First-principles data

| compound | symmetry | case | method | remark | top optical phonon [cm-1] |
|---|---|---|---|---|---|
| β-Y2Si2O7 | No. 12 | -1% biaxial strain in the (001) plane | PBEsol | without LO-TO splitting | 1072 |
| NiPtCu8 | P4/m | -0.8% biaxial strain in the (001) plane | PET-MAD-S 1.6 (machine-learned potential) | without LO-TO splitting | 244 |
| Rb3ScBr6 | No. 148 | - | SevenNet-0 (machine-learned potential) | without LO-TO splitting | 204 |
| CdSe | No. 152 | - | PET-MAD-S 1.6 (machine-learned potential) | without LO-TO splitting | 197 |
| Zr2NiAl8 | No. 123 | - | MACE-MPA-0 (machine-learned potential) | without LO-TO splitting | 370 |
| V3Zn6Al2Ga | No. 12 | -0.75% biaxial strain in the (001) plane | PBEsol | without LO-TO splitting | 366 |
| Sr2Fe3O5 | No. 65 | - | PET-OMat-S (machine-learned potential) | without LO-TO splitting | 581 |
| LiZn2ScO4 | No. 121 | - | MACE-MPA-0 (machine-learned potential) | without LO-TO splitting | 573 |
| RbBrF | No. 139 | on the lattice of RbIF | PBEsol | without LO-TO splitting | 256 |
| In2S | No. 63 | -4.5% biaxial strain in the (001) plane | HSE12s | without LO-TO splitting | 212 |
| Fr4ZnAs2 | No. 166 | - | r2SCAN | without LO-TO splitting | 321 |
| RbPbIrH6 | No. 156 | on the lattice of CsPbIrH6 | r2SCAN | without LO-TO splitting | 2047 |